| compound | symmetry | theory | K0 [GPa] |
|---|---|---|---|
| Be3Zn3P4 | Pmm2 | DFT (PBEsol) | 86 |
| L12 ScRh3 | - | DFT (r2SCAN) | 205 |